DFT results

amorphous InGaZnO4 of low density (5.24 g/cm³), Zn atom (neighbours O at 1.80, 1.89 and 2.10 Å; nearest metal Ga at 2.63 Å; 2.49 Å from the defect) at an O vacancy (charge +2; the missing O was bonded to 2 Ga and 2 Zn; nearest metals Zn at 1.8 Å, Zn at 2.5 Å, Ga at 2.5 Å, Ga at 2.6 Å and Zn at 3.5 Å) / HSE06 ΔSCF on r2SCAN geometries (remark: not checked against measurements; a learned potential made the glass; includes a lasting rearrangement of the glass; without the cell's charged background, about 0.2 eV higher per unit of positive charge) / core-electron binding energy shift ΔCEBE of Zn 2p from the Zn mean in the defect-free film 0.92 eV